DFT results

According to HISS, Pd<sub>8</sub>Cu (110) (I4/mmm) (11.5 Å slab) has a work function of 5.16 eV.
At the DFT (LDA) level, a calcium substitutional on magnesium in Ba<sub>2</sub>MgAg<sub>2</sub> (P4/mbm) (1/6 substitution) shows a density of states within about 0.4 eV of the Fermi level of 0.673 states/eV per atom.
At the DFT-PBEsol level, a gallium substitutional on copper in ilmenite-type CuVO<sub>3</sub> (R-3) (1/8 substitution) shows a net spin moment of the cell of 2 μB and a largest spin moment on one atom of 0.381 μB.
According to DFT-HSE06, an indium substitutional on zinc (site 3 of 3) in MgZn<sub>3</sub>Se<sub>3</sub>Te (R3m) (1/12 substitution) has a computed widest gap near the Fermi level of 1.587 eV and a computed gap between filled and empty levels of 0.000 eV.